Calculated properties

compound  symmetry  theory  B0 [GPa]
AuKSe  Pnma  PBEsol  9
W3TaSi8  Pmmm  MACE-MPA-0 (machine-learned potential)  275
ZnScMg2  P4mm  PET-OMat-S (machine-learned potential)  49
CaHe2SnF6  Fm-3m  PBEsol  59